Computed values

CrNiRh$_2$ in P4/mmm, (111) surface plane, no spin by r2SCAN → work function φ 5.16 eV
Ni$_2$Mn$_3$O$_8$ in C2/m, (100) surface plane by r2SCAN+U → ΔE$_{ads}$(H$_2$O) at a metal/metalloid cation site -0.99 eV, ΔE$_{ads}$(CO) at a metal/metalloid cation site -0.61 eV, adsorption energy difference (CO minus H$_2$O) at a metal or metalloid cation site 0.39 eV